Simulation summary

formula	space group	case	theory	result
Ti2Nb7Ag3Cd4	P4/mmm	spin-orbit: if heavy	isotropic Eliashberg theory in r²SCAN	isotropic Eliashberg T_c 11.1 K
K3V5O14	P-1	-	HSE06	calculated minimum direct band gap 3.72 eV